When unstrained ZnTiO3 (R-3) is measured, the band gap is 3.06 eV. HSE06 predicts that ecandrewsite (ZnTiO$_3$) (under uniaxial strain of +0.5% in the [0001] direction) has a calculated band gap of 4.8 eV.
PBEsol predicts that Heusler Ni$_2$CuSn (under uniaxial strain of +2% in the [110] direction) has a calculated band gap of 0.0 eV.
In experiments on unstrained Cu2ZnSiTe4 (tetragonal, I-42m), the band gap is 1.47 eV. PBEsol gives stannite Cu$_2$ZnSiTe$_4$ (+3% (110) biaxial strain, out-of-plane dimension fixed) a calculated band gap of 0.0 eV.
TASK predicts that Pb3 Se3 Sn1 Te1 [#38] has a calculated band gap of 0.7 eV.
PBEsol predicts that ordered Ba$_{0.5}$Sr$_{0.5}$ZrO$_3$ [#51] (Pmma ordered phase, 33% dissimilar pairs) has a calculated band gap of 3.4 eV.
r2SCAN gives Cr5Mn [Cmmm] (remark: doubtful) a calculated band gap of 0.0 eV.
AM05 predicts that TaVCN [R-3m] has a calculated band gap of 0.0 eV.
PBEsol+D3(BJ) predicts that Cd1 Hg1 Mg1 S3 [#20] has a calculated band gap of 1.3 eV.
vdW-DF-C09 gives Pt1 S4 V1 [#10] a calculated band gap of 0.0 eV.
WC gives Ir3 Nb2 Zn1 [#123] a calculated band gap of 0.0 eV.
HSE06 gives C4 Hf1 Si1 Zr2 [#156] (at p = 2.5 GPa) a calculated band gap of 1.4 eV.
r2SCAN+rVV10 predicts that Re1 Se2 Te4 Ti2 [#156] has a calculated band gap of 0.0 eV.
r2SCAN predicts that Ca1 Se2 Y1 [#123] has a calculated band gap of 0.0 eV.
MGGAC gives Cd6 O8 Ti1 [#225] (at p = 4 GPa) a calculated band gap of 1.1 eV.
SOGGA predicts that Lu2ScO2 [I4/mmm] has a calculated band gap of 0.0 eV.
M06-SX gives Ag2 Au1 Mg3 [#123] a calculated band gap of 0.0 eV.
HSE06 gives HfIr3 [Pm-3m] a calculated band gap of 0.0 eV.
SCAN predicts that NiPbCl6 [R-3] has a calculated band gap of 0.5 eV.
MGGAC predicts that AlB2-type BaGa$_2$ has a calculated band gap of 0.0 eV.
GAM predicts that Ga1 Mn8 [#139] has a calculated band gap of 0.0 eV.
r2SCANh predicts that Al1 B1 Cd1 O6 Sn1 [#146] has a calculated band gap of 3.6 eV.
rSCAN gives Heusler LuNi$_2$Sn a calculated band gap of 0.0 eV.
PBEsol gives Ge1 Ni1 Si1 Zr2 [#12] a calculated band gap of 0.0 eV.
mBEEF gives S3 V2 [#167] a calculated band gap of 0.0 eV.